Task: estimate the r2SCAN meta-GGA result for SrPdCuAl [R3m].
Answer: interband imaginary permittivity ε″ at 0.5 eV 31, interband imaginary permittivity ε″ at 0.75 eV 15, interband imaginary permittivity ε″ at 1 eV 10, interband imaginary permittivity ε″ at 1.25 eV 14, interband imaginary permittivity ε″ at 1.5 eV 7.1 and interband imaginary permittivity ε″ at 2 eV 4.4

Q: What does r2SCAN meta-GGA give for Au2CuMg [Fm-3m]?
A: The interband imaginary permittivity ε″ at 0.5 eV is 56, the interband imaginary permittivity ε″ at 0.75 eV is 28, the interband imaginary permittivity ε″ at 1 eV is 21, the interband imaginary permittivity ε″ at 1.25 eV is 9.0, the interband imaginary permittivity ε″ at 1.5 eV is 5.7 and the interband imaginary permittivity ε″ at 2 eV is 5.8.

Task: estimate the r2SCAN meta-GGA result for WPd$_2$Cu [R3m].
Answer: interband imaginary permittivity ε″ at 3 eV 16 and interband imaginary permittivity ε″ at 5 eV 9.6

Q: What does r2SCAN meta-GGA give for MnRh4Zn3 [Pmmm]?
A: The interband imaginary permittivity ε″ at 0.5 eV is 122, the interband imaginary permittivity ε″ at 0.75 eV is 53, the interband imaginary permittivity ε″ at 1 eV is 29, the interband imaginary permittivity ε″ at 1.25 eV is 18, the interband imaginary permittivity ε″ at 1.5 eV is 15 and the interband imaginary permittivity ε″ at 2 eV is 17.

Q: What does r2SCAN meta-GGA give for Sc$_8$Ni$_2$Rh [C2/m]?
A: The interband imaginary permittivity ε″ at 3 eV is 15 and the interband imaginary permittivity ε″ at 5 eV is 6.5.

Q: What does r2SCAN meta-GGA give for Ca$_2$AgIn$_5$ [Cmcm]?
A: The interband imaginary permittivity ε″ at 3 eV is 13 and the interband imaginary permittivity ε″ at 5 eV is 3.3.

Task: estimate the r2SCAN meta-GGA result for LiTl [Pm$\bar{3}$m].
Answer: interband imaginary permittivity ε″ at 0.5 eV 32, interband imaginary permittivity ε″ at 0.75 eV 46, interband imaginary permittivity ε″ at 1 eV 46, interband imaginary permittivity ε″ at 1.25 eV 16, interband imaginary permittivity ε″ at 1.5 eV 7.9 and interband imaginary permittivity ε″ at 2 eV 3.0

Q: What does r2SCAN meta-GGA give for LaRh$_2$Cu$_3$ [P6/mmm]?
A: The interband imaginary permittivity ε″ at 0.5 eV is 87, the interband imaginary permittivity ε″ at 0.75 eV is 37, the interband imaginary permittivity ε″ at 1 eV is 44, the interband imaginary permittivity ε″ at 1.25 eV is 44, the interband imaginary permittivity ε″ at 1.5 eV is 38 and the interband imaginary permittivity ε″ at 2 eV is 20.

Q: What does r2SCAN meta-GGA give for ThPaNi$_2$As$_2$ [P$\bar{3}$m1]?
A: The interband imaginary permittivity ε″ at 3 eV is 14 and the interband imaginary permittivity ε″ at 5 eV is 9.0.

Task: estimate the r2SCAN meta-GGA result for PdAu4Zn3 [I4/mmm].
Answer: interband imaginary permittivity ε″ at 0.5 eV 46, interband imaginary permittivity ε″ at 0.75 eV 28, interband imaginary permittivity ε″ at 1 eV 45, interband imaginary permittivity ε″ at 1.25 eV 35, interband imaginary permittivity ε″ at 1.5 eV 18 and interband imaginary permittivity ε″ at 2 eV 10

Q: What does r2SCAN meta-GGA give for Ru4ZnSi3 [P4/mmm]?
A: The interband imaginary permittivity ε″ at 3 eV is 19 and the interband imaginary permittivity ε″ at 5 eV is 8.2.

Task: estimate the r2SCAN meta-GGA result for Cu3AsSe2S2 [Fmm2].
Answer: interband imaginary permittivity ε″ at 3 eV 9.1 and interband imaginary permittivity ε″ at 5 eV 5.5

Task: estimate the r2SCAN meta-GGA result for CaScPt$_2$Ga [I$\bar{4}$m2].
Answer: interband imaginary permittivity ε″ at 3 eV 9.9 and interband imaginary permittivity ε″ at 5 eV 7.4

Q: What does r2SCAN+rVV10 give for La4BiTe3 [R-3m]?
A: The interband imaginary permittivity ε″ at 0.5 eV is 16, the interband imaginary permittivity ε″ at 0.75 eV is 4.0, the interband imaginary permittivity ε″ at 1 eV is 2.0, the interband imaginary permittivity ε″ at 1.25 eV is 1.9, the interband imaginary permittivity ε″ at 1.5 eV is 2.3 and the interband imaginary permittivity ε″ at 2 eV is 5.4.

Task: estimate the r2SCAN+rVV10 result for La6Rh2IrTe3 [C2/m].
Answer: interband imaginary permittivity ε″ at 0.5 eV 3.6, interband imaginary permittivity ε″ at 0.75 eV 5.6, interband imaginary permittivity ε″ at 1 eV 7.1, interband imaginary permittivity ε″ at 1.25 eV 6.9, interband imaginary permittivity ε″ at 1.5 eV 9.0 and interband imaginary permittivity ε″ at 2 eV 8.2

Task: estimate the r2SCAN meta-GGA result for La$_2$Rh$_3$ [Fdd2].
Answer: interband imaginary permittivity ε″ at 3 eV 17 and interband imaginary permittivity ε″ at 5 eV 7.8